First-principles data

hexagonal Laves phase TaCr2, (10-10)-oriented surface, film 12.6 angstroms in thickness by r2SCAN meta-GGA (remark: doubtful) => work function φ 4.3 eV
MgZnO2 in Cm, N incorporated on the O sublattice (NO) (site 1 of 8), 1 in every 16 substituted by r2SCAN meta-GGA (remark: doubtful: it includes the strain energy of another functional's geometry) => substitutional energy 5.7 eV